Crystal  Functional  In-S internuclear distance to the outgoing ligand in the undissociated reactant [Å]  Overall Wiberg-Mayer bond order between the leaving ligand and the rest of the complex  Relaxed force constant of the bond that breaks [N/m]  Atoms-in-molecules (AIM) charge on the leaving ligand in the reactant [e]  Electronic dissociation energy to frozen fragments [kJ/mol]
gas-phase reaction InH2(SH) → InH2 + SH  PBE0-D3(BJ)  2.391  1.08  179  -0.48  343